compound; symmetry; system; method; remark; result
SnAlMg14; No. 38; -; r²SCAN-L; doubtful; DOS near EF (about ±0.4 eV) 0.382 states/eV per atom
RhV7; No. 229; gold atom occupying a rhodium lattice site (Au_{Rh}), 1/4 substitution; TM; -; DOS near EF (about ±0.4 eV) 1.228 states/eV per atom
Ag5F6; No. 12; -; HISS; -; calculated band gap Eg 0.00 eV
HgCd2STe2; No. 119; -; DFT (LDA); -; "second-order elastic constant C44 18.59 GPa; Poisson's ratio (Hill) 0.383; longitudinal sound velocity vl (polycrystalline) 3.336 km/s; polycrystalline shear wave velocity 1.451 km/s; ΘD (elastic) 156.9 K"
RhKF6(11-20) surface; No. 148; 3.7 Å thick; DFT-PBEsol; -; surface energy σ 0.08 J m-2
fergusonite samarium niobate(0 1 0) surface; -; 5.5 Å thick; MACE-MPA-0 (machine-learned potential); -; surface energy σ 0.97 J m-2
Pt4Ti4Ge3Si; No. 8; neutral platinum-on-germanium antisite defect (Pt_{Ge}) (site 1 of 3), cell size N_atoms = 36; r²SCAN+D3(BJ)-ATM; -; calculated energy of the lowest unoccupied state relative to the highest occupied state 0.000 eV
MnZn2AgS4; No. 121; indium atom occupying a zinc lattice site (In_{Zn}), 1/8 substitution; DFT-PBEsol; -; "DOS near EF (about ±0.4 eV) 0.268 states/eV per atom; spin polarisation of the electronic states near the Fermi level 99.36 %; net spin magnetization integrated over the cell 17 μ_B; max. atomic spin moment ms 3.685 μ_B"